Task: estimate the GGA-PBEsol result for HfWO5 (space group C2) (+2.4% biaxial strain in the (100) plane).
Answer: calculated band gap 2.29 eV